{"formula": "rocksalt zirconium nitride", "xc": "PET-OMat-S (machine-learned potential)", "remark": "without LO-TO splitting", "highest Γ-point phonon frequency [cm⁻¹]": 462}
{"formula": "tetragonal Nb5Mn4Ru", "sg": "P4/mmm", "xc": "SevenNet-0 (machine-learned potential)", "remark": "without LO-TO splitting", "highest Γ-point phonon frequency [cm⁻¹]": 266}
{"formula": "orthorhombic MnCoNi4", "sg": "Pmmm", "xc": "MACE-MPA-0 (machine-learned potential)", "remark": "without LO-TO splitting", "highest Γ-point phonon frequency [cm⁻¹]": 238}
{"formula": "tetragonal Ge7Si", "sg": "P-4m2", "case": "[100] axis strained uniaxially by -1%", "xc": "Tersoff (force field)", "remark": "without LO-TO splitting", "highest Γ-point phonon frequency [cm⁻¹]": 434}
{"formula": "orthorhombic Ce4Pt3AuIn2", "sg": "Amm2", "xc": "PET-OMat-S (machine-learned potential)", "remark": "without LO-TO splitting", "highest Γ-point phonon frequency [cm⁻¹]": 153}
{"formula": "trigonal Ta2W4C3N3", "sg": "P3m1", "xc": "DFT-PBEsol", "remark": "without LO-TO splitting", "highest Γ-point phonon frequency [cm⁻¹]": 741}
{"formula": "NiTl2F6", "sg": "P-3m1", "xc": "PET-MAD-S 1.6 (machine-learned potential)", "remark": "without LO-TO splitting", "highest Γ-point phonon frequency [cm⁻¹]": 605}
{"formula": "triclinic C10H10Cl2HgN6O2", "sg": "P-1", "case": "at 4.5 GPa", "xc": "PET-OMAD-S+D3(BJ) (machine-learned potential)", "remark": "without LO-TO splitting", "highest Γ-point phonon frequency [cm⁻¹]": 3285}
{"formula": "orthorhombic Ge2H6O2Te", "sg": "Cmcm", "xc": "rVV10", "remark": "without LO-TO splitting", "highest Γ-point phonon frequency [cm⁻¹]": 2129}
{"formula": "cubic ReW3O12", "sg": "Im-3m", "xc": "DFT-PBEsol", "remark": "without LO-TO splitting", "highest Γ-point phonon frequency [cm⁻¹]": 1005}
{"formula": "Sc3Rh2Pt", "sg": "P4/mmm", "xc": "PET-OMAD-S (machine-learned potential)", "remark": "without LO-TO splitting", "highest Γ-point phonon frequency [cm⁻¹]": 287}
{"formula": "tetragonal Ca3CuN2O", "sg": "P4/mmm", "xc": "DFT-HSE06", "remark": "without LO-TO splitting", "highest Γ-point phonon frequency [cm⁻¹]": 680}
{"formula": "orthorhombic C2H2N2S2", "sg": "Pbca", "case": "at 4.5 GPa", "xc": "rVV10", "remark": "doubtful: the cells may differ in a second way, such as a distortion that only some of them made, so their differences needn't come from the stated change; without LO-TO splitting", "highest Γ-point phonon frequency [cm⁻¹]": 3144}
{"formula": "orthorhombic C5H3At2N", "sg": "Fmm2", "xc": "BEEF-vdW", "remark": "without LO-TO splitting", "highest Γ-point phonon frequency [cm⁻¹]": 3171}
{"formula": "monoclinic Ga2Ti2O7", "sg": "C2/m", "xc": "SevenNet-l3i5 (machine-learned potential)", "remark": "without LO-TO splitting", "highest Γ-point phonon frequency [cm⁻¹]": 872}
{"formula": "rhombohedral Hg3SnZnTe5", "sg": "R3m", "xc": "PET-OMat-S (machine-learned potential)", "remark": "without LO-TO splitting", "highest Γ-point phonon frequency [cm⁻¹]": 134}